| Formula | Symmetry | Theory | Remark | Highest zone-center phonon frequency [cm⁻¹] |
|---|---|---|---|---|
| TiFePt3Ni3 | P-4m2 | EAM (force field) | without LO-TO splitting | 275 |